r²SCAN+U gives K3Co4O8 in P-4 a volume of 16.0 Å³/atom.